Calculated properties

crystal  symmetry  system  theory  remark  electron affinity [eV]  measured
RbKCl2  P4/mmm  (110) surface, 13.1 Å film  PBE  -  1.3  -
wurtzite indium monophosphide  -  (11-20) slab, 8.3-Å-thick slab  PBE  -  3.9  InP (zinc blende, F-43m): electron affinity = 4.38 eV (300 K)
InAl2Sb3  P3m1  (11-20) slab, 4.5-Å-thick slab  PBEsol+D3  -  3.6  -
LiBiCl4  C2/m  isolated sheet, number of layers: 1  LDA  -  4.8  -
HfMoN2O2  C2/m  (001) surface, 13.0 Å film  r²SCAN+rVV10  -  5.8  -
gallium sesquiselenide  P6122  (0001) slab, 9.6-Å-thick slab  HSE06@PBE  -  4.2  -
Sc3In2N5  C2/m  (110) slab, 9.1-Å-thick slab  PBE  -  3.2  -
GeSc2SeTe3  Imm2  (100) surface, 5.8 Å film  LDA  -  4.4  -
BP  R-3m  (11-20) surface, 6.4 Å film  HSE06  -  4.6  -
monoclinic zirconium(IV) oxide  -  (001) slab, 10.4-Å-thick slab  PBEsol  -  3.5  ZrO2 (phase not stated): electron affinity = 2.5 eV
CdTiBr5Cl  -  isolated sheet  PBEsol  -  5.6  -
CdZnO2  Cm  (010) slab, 8.5-Å-thick slab  r2SCAN  -  4.8  -
hafnium zirconate  P21/m  (010) slab, 3.6-Å-thick slab  PBE  -  2.5  -
CdZnSe2  P3m1  (11-20) slab, 10.3-Å-thick slab  PBEsol+D3(BJ)  -  4.2  -
1T-stannic selenide  P-3m1  isolated sheet, 3L  r2SCAN  -  5.3  SnSe2 (P-3m1): electron affinity = 5.18 eV (n-type)
MoSSe  P-3m1  sheet, 5 layers  HSE06@PBE  doubtful  4.3  -
rhombohedral dibismuth triselenide  R-3m  isolated sheet, 2L  LDA  -  5.4  -
antifluorite dimagnesium germanide  -  (111) slab, 7.3-Å-thick slab  PBEsol  -  2.8  -
thorium chloride  I41/amd  (110) slab, 9.0-Å-thick slab  PBEsol  -  4.4  -
Ga3Te2Se  -  isolated sheet  LDA  doubtful  3.7  -
HfSnO4  Cmmm  (100) slab, 6.7-Å-thick slab  HSE06@PBE  -  5.4  -
disilver sulfide  Cmcm  (010) slab, 13.9-Å-thick slab  PBE+D3  -  4.5  Ag2S (P21/c): electron affinity = 3.66 eV
InAlSb2  P3m1  (11-20) surface, 6.7 Å film  PBEsol  -  4.5  -
Al5PAs4  R3m  (11-20) slab, 8.0-Å-thick slab  HSEsol  -  4.1  -
Si2CGe  P3m1  (11-20) surface, 7.0 Å film  rev-vdW-DF2  -  4.6  -
HfZrN2Cl2  -  neutral V(Hf) defect in a sheet, calculated in a cell of 24 atoms  LDA  doubtful  6.7  -
BiSb3Se2Te4  Pm  isolated sheet, number of layers: 1  HSE06@PBE  -  4.1  -
CdBiO2Cl  -  neutral V(Bi) defect in a sheet, calculated in a cell of 20 atoms  RPBE+D3  doubtful  5.9  -
aluminum monophosphide  -  (110) slab, thickness ~8 Å, N replacing the outermost P atoms  HSE06  -  4.1  -
InGaAlN3  P3m1  (11-20) slab, 9.9-Å-thick slab  LDA  -  4.7  -
Ge3Si2C  P3m1  (11-20) slab, 3.7-Å-thick slab  PBE+D3(BJ)  -  4.2  -
CaCd2P2  P-3m1  (11-20) surface, 6.5 Å film  r2SCAN  -  3.8  -